We ran ωB97M-V//PBE0-D3(BJ) on gaseous Co(iPr-amd)2 (iPr-amd: N,N'-diisopropylacetamidinate) and found that its energy of the doublet relative to the quartet is 59.7 kJ/mol.

We ran PBE0-D3(BJ)//ωB97X-D3(BJ) on gaseous Ir(HCOO)F5 (remark: the doublet is spin-contaminated, so the true gap may be twice this; strong spin-orbit coupling is left out) and found that its energy of the doublet relative to the quartet is 12.0 kJ/mol.

We ran PBE0-D3(BJ)//ωB97X-D3(BJ) on gaseous RhClF5 (remark: the doublet is spin-contaminated, so the true gap may be twice this) and found that its energy of the doublet relative to the quartet is 20.1 kJ/mol.